RPBE on r²SCAN geometries predicts that an Hf atom inserted into amorphous Hf41Si11N48 (geometry-optimized from the largest cavities, site average) (remark: not checked against measurements; a learned potential made the glass) has a dissolution energy relative to bulk Hf of 0.37 eV. rev-vdW-DF2 gives the reaction SiH3SiH2* → SiH3* + SiH2* on Si-terminated HfSi(210) (axes b < c < a) a Si–Si distance at the transition state (breaking bond) of 3.49 angstrom, a ν_imag of the transition state (magnitude, slab frozen) of 131 cm^-1, a net Bader charge of the adsorbate at the transition state of -0.63 e and a ΔE_ZPE‡ for the forward reaction of -0.03 eV. HSE06 (relaxed in HSE06) + transition-state theory with r²SCAN prefactors predicts that hydrogen interstitial (H_i) in amorphous Sn-Zn oxide with Sn:Zn = 1:2 (number of atoms: 154, sample index: 5) (remark: a learned potential made the glass; the activation energy is too high, to judge by measurements on In-Ga-Zn oxides) has a log10 defect diffusivity (cm²/s), 100 °C, E_F at conduction band minimum, trapping at q = -1 of -15.6, a log10 defect diffusivity (cm²/s), 200 °C, E_F at conduction band minimum, trapping at q = -1 of -12.6, a log10 defect diffusivity (cm²/s), 300 °C, E_F at conduction band minimum, trapping at q = -1 of -10.7 and a log10 defect diffusivity (cm²/s), 400 °C, E_F at conduction band minimum, trapping at q = -1 of -9.3. rev-vdW-DF2 predicts that solid Cr(C2HF2N)(CO)5 (C2HF2N has SMILES [C-]#[N+]C(F)F) (crystal of discrete molecules packed in P-1, 2 f.u. in the primitive cell) (remark: this method missed its lab check on differences between like compounds; melting and decomposition are ignored; this method overstates metal-organics' vapor pressures, on average over tenfold; a very soft mode may overstate the entropy and pressure; this functional's sublimation energies depend on the pseudopotentials) has a log10(p_vap/Pa) at -75 °C of -2.8, a log10(p_vap/Pa) at -25 °C of 1.6, a log10(p_vap/Pa) at 25 °C of 4.6 and a sublimation temperature at 1 Torr vapor pressure of 255 K. detailed balance with unit sticking on rev-vdW-DF2 predicts that AlF3 on Rh(100) (remark: this method missed its lab check on binding energies) has a log10 of the rate constant for desorption in s⁻¹ at 200 °C of 2.3, a log10 of the rate constant for desorption in s⁻¹ at 300 °C of 4.6 and a log10 of the rate constant for desorption in s⁻¹ at 400 °C of 6.1. DFT-LDA gives tetragonal P42/nmc ZrO2 with La and Mo substituting 12.5% and 6.25% of the cations, respectively (zero external stress, random alloy modelled by one Zr26La4Mo2O64 SQS) (remark: the same calculation in r2SCAN+rVV10 missed its lab check; the tetragonal cell is distorted, and is tetragonal only on average) a mean strain-clamped static permittivity, electronic plus ionic of 34.4, a lowest eigenvalue of the clamped static dielectric tensor of 28.8, an intermediate principal clamped static permittivity ε^S of 34.3 and a largest eigenvalue of the static dielectric tensor at fixed strain of 40.2. r2SCAN meta-GGA gives the point defect Cd_Hf in zircon-type hafnium silicate a Bader charge of the Cd atom in charge state 0 of 1.44 e and a Bader charge of the Cd atom in charge state -2 of 1.45 e. DFT (PBEsol) gives the band of the rock of NH2 bonded to Si (2 modes per cell) at the reacting site after the step N-H* + Mo(NtBu)2(NMe2)2 → N-Mo(NtBu)2(NMe2)* + HNMe2 on (0001) face of beta-Si3N4 carrying 6.0 NH2 sites and 6.0 NH sites per nm² (in-plane cell area of 1.5 nm²) (remark: not checked against measurements; the product may have lower forms) an IR intensity per cell from the dynamic dipole normal to the surface of 24 km/mol.